- F on O's site in amorphous InGaZnO4 (cooled at 270 K/ps), at an O site originally bonded to Ga at 1.84 Å, Zn at 1.98 Å, Zn at 2.15 Å, In at 2.20 Å: DD-PBE0 (remark: a learned potential made the glass; not checked against measurements; one site in one model) transition level below conduction band (+1/-1) 0.00 eV
- H interstitial in amorphous In-Ga-Zn-O (In:Ga:Zn = 2:1:1), independent structural model 8 with 171 atoms: DD-PBE0 (remark: a learned potential made the glass; not checked against measurements) transition level below conduction band (+1/-1, between each charge's most stable site, counting only the hydride at -1) -0.80 eV, transition level below conduction band (+1/-1, between each charge's most stable site) -0.32 eV
- interstitial O in amorphous In-Ga-Zn oxide (In:Ga:Zn = 5:1:3), at a site where it rests at charge 0 as a peroxide ion, with O bonded to Zn at 1.97 Å, In at 2.35 Å, and O bonded to In at 2.11 Å, In at 2.16 Å: HSE06 (relaxed in HSE06) (remark: a learned potential made the glass; not checked against measurements, and a related check on crystals missed; one site in one model) transition level below conduction band (0/-1) 0.45 eV, transition level below conduction band (-1/-2) 0.73 eV, transition level above valence band (0/-2) 1.49 eV, transition level above valence band (0/-1) 1.63 eV, transition level above valence band (-1/-2) 1.35 eV
- N-doped amorphous In-Zn-O (one N_O, In:Zn = 1:5), avg. over sites: HSE06 (relaxed in HSE06) (remark: a learned potential made the glass; not checked against measurements, and a related check on crystals missed; the RPA puts such levels lower in energy) transition level below conduction band (+1/-1) 0.61 eV
- N_O defect in a-In-Ga-Zn-O with a cation ratio of In:Ga:Zn = 4:2:3, O site with Ga–O = 1.83 Å, Zn–O = 2.03 Å and In–O = 2.18 Å before defect formation: HSE (remark: a learned potential made the glass; not checked against measurements, and a related check on crystals missed; a single hole may be bound too weakly; one site in one model) transition level below conduction band (+1/0) 0.66 eV, transition level below conduction band (0/-1) 0.36 eV, transition level above valence band (+1/0) 1.48 eV, transition level above valence band (0/-1) 1.78 eV
- N-doped amorphous Ga-Zn-O (one N_O, Ga:Zn = 5:1), on a threefold-coordinated O site with Ga neighbors at 1.87, 1.93 and 1.95 Å in the pristine host: HISS (remark: a learned potential made the glass; not checked against measurements, and a related check on crystals missed; a single hole may be bound too weakly; one site in one model) transition level below conduction band (+1/0) 2.02 eV, transition level below conduction band (0/-1) 1.66 eV, transition level above valence band (+1/0) 2.28 eV, transition level above valence band (0/-1) 2.64 eV
- self-trapped holes (a peroxide at charge +2) in amorphous In-Ga-Zn oxide (In:Ga:Zn = 3:1:2), on atoms within a few Å of an O site at the top of the valence band, originally bonded to Zn at 1.93 Å, Zn at 1.95 Å, Zn at 2.12 Å, In at 2.22 Å: HSE06 (relaxed in HSE06) (remark: a learned potential made the glass; not checked against measurements, and a related check on crystals missed; one site in one model) transition level below conduction band (+2/0) 1.37 eV, transition level below conduction band (+2/+1) 1.36 eV, transition level below conduction band (+1/0) 1.38 eV, transition level above valence band (+2/0) 0.88 eV, transition level above valence band (+2/+1) 0.89 eV, transition level above valence band (+1/0) 0.88 eV
- N-doped amorphous In-Ga-O (one N_O, In:Ga = 1:1), 3-fold O site, pre-defect distances 1.88/1.93 Å to Ga and 2.17 Å to In: HSE06 (relaxed in HSE06) (remark: a learned potential made the glass; not checked against measurements, and a related check on crystals missed; the RPA puts such levels lower in energy; one site in one model) transition level below conduction band (+1/-1) 0.65 eV
- interstitial O in amorphous In-Zn-O with an In/Zn atomic ratio of 1/2, at a site where it rests at charge 0 as a peroxide ion, with O bonded to Zn at 1.95 Å, Zn at 2.30 Å, In at 2.31 Å, and O bonded to Zn at 1.93 Å, Zn at 2.11 Å, Zn at 2.41 Å: HISS (remark: a learned potential made the glass; not checked against measurements, and a related check on crystals missed; a single hole may be bound too weakly; one site in one model) transition level below conduction band (0/-1) 0.64 eV, transition level below conduction band (-1/-2) 1.35 eV, transition level above valence band (0/-1) 2.29 eV, transition level above valence band (-1/-2) 1.58 eV
- N on O's site in amorphous In-Ga-Zn oxide (In:Ga:Zn = 2:1:2), at an O site originally bonded to Ga at 1.90 Å, In at 2.04 Å, In at 2.11 Å: HSE (remark: a learned potential made the glass; not checked against measurements, and a related check on crystals missed; the RPA puts such levels lower in energy; one site in one model) transition level below conduction band (+1/-1) 0.94 eV
- self-trapped holes (a peroxide at charge +2) in amorphous In-Ga-Zn oxide (In:Ga:Zn = 1:3:6), on atoms within a few Å of an O site at the top of the valence band, originally bonded to Zn at 1.93 Å, Zn at 2.02 Å, Zn at 2.03 Å, Zn at 2.13 Å: r²SCAN (remark: a learned potential made the glass; not checked against measurements, and a related check on crystals missed; one site in one model; the holes would rather be in the valence band) transition level below conduction band (+2/0) 1.48 eV, transition level above valence band (+2/0) -0.03 eV
- F-doped amorphous In-Ga-O (one F_O, In:Ga = 1:5), on a threefold-coordinated O site with Ga neighbors at 1.85, 1.85 and 1.89 Å in the pristine host: DD-PBE0 (remark: a learned potential made the glass; not checked against measurements; one site in one model; the ion has left its site, so it's more like an interstitial near a neutral vacancy) transition level below conduction band (+1/-1) 0.12 eV